DFT results

formula, system, method, remark, position of the +1/0 charge transition level relative to the valence-band maximum of 4H-SiC [eV]
a C vacancy near the interface of SiO2 on the polar faces of 4H-SiC (model 3), "3.2 Å into the 4H-SiC from interface 2, the C face, (000-1), of 4H-SiC against SiO2, at a site bonded to 4 Si", TASK, one site in one model; a metastable level in HSE06; a nearby site is lower; a lower state of another sort isn't counted; includes a wider rearrangement of the stack; involves a charge that breaks a bond of the interface's own; the same calculation in HSE06 missed its lab check, 0.75